Simulation summary

Calculations on Ta2WGe6 (C222) with MACE-MPA-0 (machine-learned potential) yield a shear modulus (Hill average) of 111.5 GPa, a Young's modulus (Hill average) of 276.9 GPa, a Poisson's ratio (Hill average) of 0.242, a longitudinal speed of sound in a polycrystal of 5.359 km/s, a transverse speed of sound in a polycrystal of 3.128 km/s and an elastic Debye temperature of 410.8 K.
With EAM (force field), we obtain for Pt8Cu (I4/mmm) a shear modulus (Hill average) of 72.40 GPa, a Young's modulus (Hill average) of 200.0 GPa, an elastic constant C11 of 386.7 GPa, an elastic constant C12 of 205.5 GPa, an elastic constant C13 of 246.4 GPa and an elastic constant C33 of 350.3 GPa.
Calculations on InGa4AlP4Sb2 (Cm) with PET-MAD-S 1.6 (machine-learned potential) yield a shear modulus (Hill average) of 36.70 GPa, a Young's modulus (Hill average) of 92.34 GPa, a highest zone-centre vibration of the computed cell of 431.9 cm⁻¹, an energy of mixing from In5AlP4Sb2 and Ga5AlP4Sb2 in the Cm structure of 9.189 meV/atom, a Poisson's ratio (Hill average) of 0.258 and a Vickers hardness (empirical estimate) of 5.542 GPa.
With SevenNet-0 (machine-learned potential), we obtain for In3Ga5N4As4 (P3m1) a shear modulus (Hill average) of 9.43 GPa, a Young's modulus (Hill average) of 26.78 GPa, an elastic constant C11 of 64.03 GPa, an elastic constant C12 of 51.26 GPa, an elastic constant C13 of 47.92 GPa and an elastic constant C33 of 80.39 GPa.
Calculations on ordered K0.5Na0.5MgBi (P4mm) with GGA-PBEsol yield a shear modulus (Hill average) of 12.30 GPa, a Young's modulus (Hill average) of 31.22 GPa, an elastic constant C11 of 53.94 GPa, an elastic constant C12 of 7.29 GPa, an elastic constant C13 of 13.53 GPa and an elastic constant C33 of 30.84 GPa.
With GGA-PBEsol, we obtain for Ga2TeS5 (P1) a shear modulus (Hill average) of 9.38 GPa, a Young's modulus (Hill average) of 24.39 GPa, a highest zone-centre vibration of the computed cell of 385.4 cm⁻¹, a Poisson's ratio (Hill average) of 0.300 and a longitudinal speed of sound in a polycrystal of 3.065 km/s.
With MACE-MPA-0 (machine-learned potential), we obtain for ZnO2 (zinc peroxide) (Pa-3) a shear modulus (Hill average) of 50.73 GPa, a Young's modulus (Hill average) of 135.7 GPa, an elastic constant C11 of 189.8 GPa, an elastic constant C12 of 113.2 GPa, an elastic constant C44 of 61.25 GPa and a Poisson's ratio (Hill average) of 0.337.
Calculations on Hf2CuIn (I4/mmm) with PET-OMat-S (machine-learned potential) yield a shear modulus (Hill average) of 47.90 GPa, a Young's modulus (Hill average) of 125.0 GPa, an elastic constant C11 of 157.6 GPa, an elastic constant C12 of 70.83 GPa, an elastic constant C13 of 90.43 GPa and an elastic constant C33 of 141.8 GPa.